## zincblende GeSi, vanadium dopant on a silicon site, ordered structure, charge state -1, 2 unpaired electrons
HSE06 results
remark: from a small supercell, whose images affect the defect strongly
isotropic on-site force constant of V: 12.2 eV/Å²

## the gas-phase reaction InH2(nPr) → InH + C3H8
PBE0-D3(BJ) results
size of the imaginary frequency along the reaction coordinate at the transition state: 872 cm⁻¹
R_TS(In-H) for bond breaking: 1.708 Å
R_TS(In-C) for bond breaking: 2.539 Å
d(C-H) of the forming bond in the transition state: 2.035 Å

## O vacancy next to 2 substitutional N on 2 neighboring O sites, near the interface of amorphous Al₂O₃ on amorphous InGaZnO₄, 0.7 angstroms inside the InGaZnO₄ (amorphous) from interface 2
TASK results
remark: one site in one model; a metastable level in HSE06; the defect moves or rebonds away from this site; includes a wider rearrangement of the stack; the same calculation in HSE06 missed its lab check
trap energy E_T − E_V for the +1/0 transition, with respect to the a-InGaZnO₄ valence band: 1.31 eV

## reaction Ir(cyclo[CCH2CH2CHCHCH2CH2CH])(EtCp)* → Ir(EtCp)* + cyclo[CCH2CH2CHCHCH2CH2CH]* on Ir(211)
r2SCAN+rVV10//rev-vdW-DF2 results
remark: the same calculation in rev-vdW-DF2 missed its lab check; the barrier may be far too high, as the path may not begin at the reactant's lowest pose; only an estimate, as no saddle converged
E_TS − E_IS, with the adsorbed reactant as initial state: 2.50 eV

## surface-bound SiClCH₃ on silicon-terminated NiSi₂(111)
rev-vdW-DF2 results
shortest bond from adsorbate Si to surface Si: 2.43 Å
d(Si_ads–Ni_surf), shortest: 2.83 Å
d(C–H) in the adsorbate: 1.10 Å
d(C–Si) in the adsorbate: 1.89 Å
d(Si–Cl) in the adsorbate: 2.13 Å

## indium gallium zinc oxide (space group P2/m), osmium dopant on a gallium site (OsGa), Ga and Zn ordered in rows, charge +3, spin 1, about Cs symmetry, nucleus: In with 6 O at 2.14 to 2.39 Å, 3.72 Å from the atom with the most spin
PBEsol on HSE06 geometries results
quadrupolar coupling constant C_Q of ¹¹⁵In: 228 MHz
Voronoi spin population of the atom: 0.006 electrons

## gaseous Ti(NMe2)3, name: tris(dimethylamido)titanium
PBE0-D3(BJ)//ωB97X-D3(BJ) results
remark: not checked against measurements; a ground state's spin is unsure
adiabatic electron affinity E_ea: 0.08 eV
first VDE of the corresponding monoanion: 0.54 eV

## amorphous multicomponent oxide with In, Ga and Zn cations in a mole ratio of 5:1:3, O atom (bonded to 3 In and 1 Zn; 3.73 Å from the defect) at interstitial H (charge -1; as H on metal; nearest metals Zn at 1.7 Å, In at 1.7 Å, Zn at 2.5 Å, In at 3.1 Å and In at 3.3 Å)
LAK on r2SCAN geometries results
remark: such values missed their lab check; a learned potential made the glass; usually not the lowest form at this charge
¹⁷O NMR quadrupolar coupling parameter C_Q: 2.93 MHz

## amorphous In-Ga oxide (In:Ga = 3:1), In atom (bonded to 7 O at 2.13 to 2.62 Å), defect-free, quenched sample 3
HSE06 on r2SCAN geometries results
remark: such values missed their lab check, which had only other elements; a learned potential made the glass
QCC C_Q for In-115: -137 MHz

## Ca-Sn co-doped wurtzite GaN with 25% Ca and 25% Sn on the cation sites, relaxed lattice parameters and positions (zero stress), one Ga₂₄Ca₁₂Sn₁₂N₄₈ SQS, no configurational averaging
LDA results
remark: not checked against measurements
lattice parameter a: 3.383 Å
c-axis length: 5.371 Å

## an adlayer of atomic H on Al/Ru-terminated RuAl(110), 1.01 nm² cell
rev-vdW-DF2 results
remark: not checked against measurements
mean reaction energy per adsorbate for forming the adlayer from H₂(g), at 15.8 nm⁻²: -0.53 eV
mean reaction energy per adsorbate for forming the adlayer from H₂(g), at 17.8 nm⁻²: -0.50 eV
mean reaction energy per adsorbate for forming the adlayer from H₂(g), at 21.7 nm⁻²: -0.45 eV
mean reaction energy per adsorbate for forming the adlayer from H₂(g), at 23.7 nm⁻²: -0.42 eV

## a-Al₂O₃ (7.2 OH/nm²), reaction Ru(tmm)(CO)3 → Ru(tmm)(CO)2* + CO (Ru(tmm)(CO)3 = tricarbonyl(trimethylenemethane)ruthenium) at a full inhibitor layer of ethanol (bound by EtOH + OH* → C2H5O* + H2O; 5.4 per nm²), less one molecule per cell,, surface cell area 1.11 nm²
ωB97M-V//r2SCAN+rVV10 results
remark: not checked against measurements; a product has no bond to the surface, and might desorb; one patch of a glass that a learned potential made; the slab has a lower form
reaction energy from the separated reactants to the adsorbed products: 1.40 eV
energy of the separated products relative to the separated reactants: 1.41 eV

## monoclinic zirconium(IV) oxide (space group P2₁/c), silicon dopant on a zirconium site (SiZr), charge +1, spin 1/2, about C1 symmetry, nucleus: O with 2 Zr at 2.08 to 2.12 Å and 1 O at 2.38 Å, with the most spin
HSE06 results
PAW-sphere p spin population of the atom: 0.660 electrons

## SiF₃N(CH₃)₂ on the Si-terminated C49-TiSi₂(021) surface (a < c < b)
optB88-vdW//rev-vdW-DF2 results
remark: the same calculation in rev-vdW-DF2 missed its lab check on binding energies
harmonic ΔG_ads at 200 °C, 10 Pa: 0.68 eV
harmonic ΔG_ads at 300 °C, 10 Pa: 0.94 eV
harmonic ΔG_ads at 400 °C, 10 Pa: 1.19 eV

## Si(nPr)(OMe)3 adsorbed on bare α-MoO3(010), coverage 0.77 per nm², intact
r2SCAN+rVV10 results
remark: at best metastable, as a reacted form is lower in r2SCAN+rVV10
Bader net charge on the adsorbed molecule or its fragments: 0.04 e
shift in the local vacuum level above the surface upon adsorption: -0.40 eV

## surface step Al(CH₃)* + H* → Al* + CH₄* on the Al/Sc-terminated Al₃Sc(111) surface
optB88-vdW//rev-vdW-DF2 results
remark: the same calculation in rev-vdW-DF2 missed its lab check
reaction barrier referenced to the separately adsorbed reactants: 2.15 eV

## the reaction SiH3I* → SiH3* + I* on Si-terminated MnP-type RhSi(011) (axes b < a < c)
harmonic transition-state theory on r2SCAN+rVV10//rev-vdW-DF2 results
remark: the same calculation in rev-vdW-DF2 missed its lab check on barriers; a pose with a barely broken bond is lower; no saddle was found on the path
log10 of the forward rate coefficient in s⁻¹ at 200 °C: 9.7
log10 of the forward rate coefficient in s⁻¹ at 300 °C: 10.6
log10 of the forward rate coefficient in s⁻¹ at 400 °C: 11.2

## hydroxylated α-cristobalite SiO₂(101) (single silanols, 4.9 OH/nm²), band of the bend of OH bonded to Hf and Si (one mode per cell) at the reacting site after the step O-HfCl3* + H2S → O-HfCl2(SH)* + HCl (earlier: HfCl4 binds at O-H and loses Cl as HCl), 1.6 nm² surface cell
PBEsol results
remark: not checked against measurements; the product may have lower forms
IR intensity per cell with the field normal to the surface: 100 km/mol

## initially bare wurtzite-structure ZnO(101̄0) in which each of 3.0 O per nm² has been replaced by 2 F, 1.34 nm² supercell
r2SCAN+rVV10 results
mean Bader charge before modification of surface Zn bonded to 1 F of the added atoms: 1.27 e
Q_Bader (mean, after modification) of surface Zn bonded to 1 added F: 1.32 e
mean Zn–O back-bond length before modification, for back bonds that stay intact, surface Zn bonded to 1 of the added F: 1.946 Å
post-modification average Zn–O back-bond distance (unbroken bonds) at surface Zn sites with 1 added F: 1.948 Å

## SiH4 adsorbed on bare TiN(100), coverage 0.86 per nm², intact
r2SCAN+rVV10 results
surface preparation energy (distortion to the adsorption geometry): 0.40 eV
energy cost of distorting the adsorbate from its free geometry to its adsorbed geometry: 2.90 eV
adsorbate-surface interaction energy relative to the deformed fragments: -4.14 eV
nonlocal dispersion component of E_ads: -0.27 eV
ΔE_ZPE on adsorption: 0.05 eV
top harmonic vibrational wavenumber of the adsorbate: 2056 cm⁻¹

## cubic diamond (carbon), magnesium in an interstitial position (Mgᵢ), defect charge of +2
r2SCAN results
d_Mg–C (4 nearest C): 1.74 Å
Mg–C bond-stretching stiffness for each of the 4 C atoms closest to Mg: 31.5 eV/Å²
d(Mg–C) for the 5th–10th nearest C atoms: 1.92 Å
Mg–C stretching force constant for the 5th to 10th nearest C atoms: 14.7 eV/Å²

## m-hafnium(IV) oxide, silver in an interstitial position (Agᵢ), total spin moment of 0 μB in the +3 charge state and 1 μB in the +2 charge state
HSE06 results
remark: such values missed their lab check
Franck–Condon shift d_FC in charge state +3, from the geometry of charge state +2: 1.05 eV
HR factor, q = +3, starting at the q = +2 geometry: 22
effective phonon energy ħΩ in charge state +3, along the +3/+2 configuration coordinate: 42 meV
Franck–Condon shift d_FC in charge state +2, from the geometry of charge state +3: 1.20 eV
HR factor, q = +2, starting at the q = +3 geometry: 26
effective phonon energy ħΩ in charge state +2, along the +3/+2 configuration coordinate: 40 meV

## EtCOOH adsorbed on bare CoSi2(111), ending in a Si-Co-Si trilayer, molecular adsorption, coverage 0.91 nm⁻²
r2SCAN+rVV10 results
remark: not checked against measurements; at best metastable, as a reacted form is lower in r2SCAN+rVV10
binding energy to the surface (negative if bound): -1.10 eV

## 4H-carborundum, chromium dopant on a carbon site (CrC), Wyckoff 2a site with 4 Si neighbours, mean distance 1.89 Å, under the most favourable growth conditions, Δμ_Cr = -0.15 eV and Δμ_C = -0.27 eV relative to the elemental phases
r2SCAN with HSE06 band edges results
remark: the defect may not keep this charge in a larger cell; an unsure finite-size correction; not checked against measurements
formation energy at the VBM for charge state +4: 3.77 eV